Computed values

## ordered In0.5GaAl0.5NAs (No. 6), under 2 GPa
PET-OMat-S (machine-learned potential) results
volume: 17.5 Å³/atom

## NaInO2 (P63/mmc)
HSE results
volume: 12.5 Å³/atom